Calculations on layered perovskite Sr2RuO4 with PBEsol yield a spin moment of ruthenium of 0.00 μ_B.
With SCAN, we obtain for nine-layer rhombohedral BaRuO3 a spin moment of ruthenium of 0.86 μ_B.